Simulation summary

low-density amorphous structure of InGaZnO4 at 4.75 grams per cubic centimetre, O atom (neighbours In at 2.07 Å (which has 5 O), In at 2.18 Å (4 O), In at 2.25 Å (5 O), In at 2.44 Å (6 O); 3.7 Å from the defect) at interstitial H (charge -1; as H on metal; nearest metals In at 1.7 Å, Zn at 3.2 Å, Ga at 3.4 Å, Ga at 3.7 Å and Zn at 3.8 Å)
functional: r²SCAN ΔSCF
remark: not checked against measurements; a learned potential made the glass; usually not the lowest form at this charge; without the cell's charged background, about 0.2 eV higher per unit of positive charge
O 1s chemical shift in binding energy, referenced to the average of all O sites in the defect-free film: -0.52 eV

the gas-phase dissociative ionization e⁻ + Ru(PH3) → Ru + PH3⁺ + 2 e⁻
functional: PBE0-D3(BJ)//ωB97X-D3(BJ)
remark: not checked against measurements; a species has a lower, rearranged form; an atom's spin-orbit lowering may be too small
thermodynamic threshold (T = 0 K): 10.80 eV

Hf(HBr)(NH2)Br on Hf/N-terminated HfN(100)
functional: rev-vdW-DF2
remark: the program warned about an electronic state
Hf-N bond length of the adsorbed species: 2.17 Å
N-H bond length of the adsorbed species: 1.03 Å

(In,Nb)-codoped HfO2 in the non-polar Pbcn phase, with In on 3.12% and Nb on 3.12% of cation sites, stress-free, one quasi-random Hf30InNbO64 cell
functional: DFT (r2SCAN)
remark: not checked against measurements
pseudocubic lattice parameter, shortest axis: 4.902 Å
middle pseudocubic lattice parameter: 5.220 Å
longest pseudocubic lattice parameter: 5.742 Å

LiIrSn4 (I4/mcm), r2SCAN structure
functional: PBEsol + Boltzmann transport with a constant relaxation time
remark: the same calculation in r2SCAN missed its lab check on Hall coefficients for a constant mean free path; the mean Hall coefficient's sign depends on the scattering that is assumed; so anisotropic that a polycrystal's value can lie far from the mean
weak-field ordinary Hall coefficient at 295 K with the magnetic field along the a axis: 5.07 ×10⁻¹⁰ m³/C
ordinary Hall resistivity per unit field ρ_H/B at 295 K for weak B along c (negative for electron-like conduction): 6.56 ×10⁻¹⁰ m³/C
direction-averaged ordinary low-field Hall coefficient R_H at 295 K (negative for electrons): 5.56 ×10⁻¹⁰ m³/C

wurtzite GaN alloyed with B at 4.17% of the cation sites, stress-free, one quasi-random Ga46B2N48 cell, single domain
functional: DFT-LDA
remark: the same calculation in r2SCAN+rVV10 missed its lab check
piezoelectric strain constant d33: 2.5 pm/V
piezoelectric strain constant d31: -1.4 pm/V
piezoelectric strain constant d15: -3.0 pm/V
d33,f piezo coefficient of a clamped thin film (c-axis direction): 1.85 pm/V

wurtzite AlN alloyed with B at 25% of cation sites, where B-containing and B-free basal cation planes alternate, stress-free, Al36B12N48 cell, uniform polarization reversal through the layered hexagonal structure
functional: HSE06 on r²SCAN+rVV10 geometries
calculated band gap (at the transition state): 3.8 eV

wurtzite ZnO (P6_3mc), point defect C_i, with the pure elements as reservoirs
functional: hybrid DFT (HSE06)
remark: a lower state may be missing; not checked against measurements
formation energy (E_F = E_g/2): 3.15 eV
most stable charge state with the Fermi level at midgap: 4 e
ΔE_f(q = +4) with the Fermi energy at the VBM: -1.94 eV
ΔE_f(q = +2) with the Fermi energy at the VBM: 0.87 eV
ΔE_f(q = +1) with the Fermi energy at the VBM: 2.67 eV

Si–O bond cleavage in SiF3-OSi(OH)F2 (a cluster model of SiO2) by H3PO4 in aqueous solution, 3 further explicit waters, etchant at 1 mol/L, associative path
functional: r²SCAN-D4/SMD//B3LYP-D4
remark: this method missed its lab check
ΔG‡(25 °C, largest rise from reactants or any earlier minimum): 49.6 kJ mol⁻¹
log10 of the Eyring rate constant per bond (s⁻¹) at 25 °C and 1 M etchant: 4.1

first intermediate in silicon nitride wet etching, modeled as aqueous Si-N hydrolysis of the Si(NH2)3-NHSiF3 cluster with assistance from H3PO4, 3 further explicit waters, etchant at 1 mol/L, associative path; at this point: adduct
functional: ωB97M-V/SMD//B3LYP-D4
Wiberg bond index of the Si–N bond to the leaving group: 0.72
central Si atomic charge (IAO): 1.73 e
leaving-nitrogen IAO charge: -1.21 e
Wiberg bond index (WBI) for the new Si-O bond: 0.40

the gas-phase dissociative electron attachment e⁻ + ZnMeBr → ZnBr + CH3⁻
functional: CCSD(T)//ωB97X-D3(BJ)
remark: not checked against measurements
thermodynamic threshold (T = 0 K): 3.19 eV

SiO2, recoiling O atom, α-quartz structure, bonded to 2 Si, 180-atom cell at 0 K, kicked about 3° off [000-1], 45° from pointing at a bonded neighbour, on a line that passes 1.2 Å from the Si atom 1.1 Å ahead, one trajectory after a recoil of 20.6 eV
functional: HSE06 on r²SCAN geometries
remark: not checked against measurements
highest potential energy of any trajectory frame, referenced to the ideal crystal: 17.24 eV

bilayer van der Waals heterostructure of SnSe2 on ZrSe2 in the antiparallel AbC BaC configuration, sites lettered from the bottom, anions in capitals, strained to a common lattice
functional: optB86b-vdW
remark: not checked against measurements; sensitive to the choice of valence shells
energy referenced to the AbC AcB stacking order: 15.22 meV per unit cell
interlayer separation measured between the facing planes of atoms: 3.092 Å

amorphous In-Ga-Zn oxide (In:Ga:Zn = 4:2:3), O atom (neighbours Ga at 1.82 Å (which has 4 O), Zn at 1.99 Å (5 O), In at 2.08 Å (6 O); 3.38 Å from the defect) at an O vacancy (charge 0; the missing O was bonded to 1 In and 2 Ga; nearest metals Ga at 1.5 Å, In at 1.7 Å, Ga at 2.9 Å, In at 3.0 Å and Zn at 3.2 Å), 1 eV broadening, energy scale calibrated to ZnO's measured peak
functional: r²SCAN with a full core hole
remark: not checked against measurements; a learned potential made the glass
O K-edge XANES peak height (absolute cross section, peak 1 of 3): 0.92 Mb
cross section at the 2nd of 3 maxima in the O K-edge NEXAFS: 0.60 Mb
O K-edge XAS peak height (absolute cross section, 3rd of 3 peaks): 0.72 Mb

Ca5Au4 (P2_1/c), r2SCAN structure, axes c < a < b
functional: hybrid DFT (HSE06)
average carrier speed at the Fermi level: 5.18 ×10⁵ m/s

a-Si3N4 with 4.3 NH2/nm² and 4.3 NH/nm², reaction Ru(tmm)(CO)3 → Ru(tmm)(CO)2* + CO (Ru(tmm)(CO)3 = tricarbonyl(trimethylenemethane)ruthenium) at a full inhibitor layer of butanoic acid (bound by nPrCOOH + NH2* → C4H7O2* + NH3; 4.3 per nm²), 1.16 nm² cell, gas at 10 Pa
functional: transition-state theory on rev-vdW-DF2//r²SCAN+rVV10
remark: not checked against measurements; from a constrained structure, not a true saddle; its edge-sharing tetrahedra may be unusually reactive; one patch of a glass that a learned potential made; the final products' energy is unknown; the slab has a lower form; with estimated vibrations
log10 of the site-normalized net reaction rate in s⁻¹ at 150 °C, with competing channels neglected: -39.1
log10 of the site-normalized net reaction rate in s⁻¹ at 250 °C, with competing channels neglected: -31.7
log10 of the site-normalized net reaction rate in s⁻¹ at 350 °C, with competing channels neglected: -26.6

reaction SiOC(CH3)(CHC(CH3)(O))* → acac* + Si* on Ni/Si-terminated NiSi(010) (axes b < a < c), acac: acetylacetonate
functional: RPBE//rev-vdW-DF2
forward activation barrier from the adsorbed reactant: 1.08 eV

Cu (Fm-3m), (110) top surface, current in that plane and perpendicular to [1-10], single crystal with fully diffuse surfaces
functional: r²SCAN + a Boltzmann size-effect model
electrical resistivity as a 5 nm thin film at 295 K: 9.11 micro-ohm cm
electrical resistivity as a 10 nm thin film at 295 K: 5.59 micro-ohm cm
electrical resistivity as a 20 nm thin film at 295 K: 3.65 micro-ohm cm

loss of NCO from Ti(NCO)4 to give Ti(NCO)3 in the gas phase
functional: ωB97M-V//ωB97X-D3(BJ)
remark: not checked against measurements
BDE(0 K): 3.89 eV

bare W(110) surface, reaction AlMe2(OiPr) → AlMe(OiPr)* + Me* (AlMe2(OiPr) = isopropoxodimethylaluminium) at a full inhibitor layer of bis(dimethylamino)dimethylsilane (bound by SiMe2(NMe2)2 → SiC4H12N* + C2H6N*; 1.3 per nm²), 1.48 nm² cell, gas at 10 Pa
functional: transition-state theory on rev-vdW-DF2//r²SCAN+rVV10
remark: not checked against measurements; from a constrained structure, not a true saddle; other bonds change too; the inhibitors move aside, over an unknown barrier; the top may be a constrained point on the way into the layer; with estimated vibrations
log10 of the site-normalized net reaction rate in s⁻¹ at 150 °C, with competing channels neglected: -16.1
log10 of the site-normalized net reaction rate in s⁻¹ at 250 °C, with competing channels neglected: -13.5
log10 of the site-normalized net reaction rate in s⁻¹ at 350 °C, with competing channels neglected: -11.7

dissociative electron attachment to gas-phase IrF3(NH2) yielding F⁻ and IrF2(NH2)
functional: PBE0-D3(BJ)//ωB97X-D3(BJ)
remark: not checked against measurements
thermodynamic threshold (T = 0 K): 0.41 eV

amorphous gallium-zinc oxide (1:5 Ga:Zn), O atom (bonded to 1 Ga and 2 Zn at 1.87 to 1.96 Å), defect-free, quenched sample 1
functional: LAK on r²SCAN geometries
remark: such values missed their lab check; a learned potential made the glass
¹⁷O quadrupole coupling constant (C_Q): 3.21 MHz

substrate-free HfO2 film 8 cation layers thick, cut parallel to the (-111) plane of the monoclinic P21/c crystal, with 4 H2O taken up on each face per 44 Å² cell
functional: r²SCAN+rVV10
remark: this method missed its lab check
surface energy σ (mean of both faces, relative to the crystal and free H2O at 0 K): -0.4 J/m²
ΔE_ads per H2O vs. the bare slab (exothermic if negative): -1.293 eV

B at the [1-10]-tilt Σ3 (111) symmetric grain boundary in bcc Mo, interstitial, 1.45 solute atoms per nm²
functional: DFT (r2SCAN)
shortest B–Mo interatomic distance: 2.13 Å
Q_Bader of solute B: -0.87 e
normal expansion relative to the clean grain boundary: 0.12 Å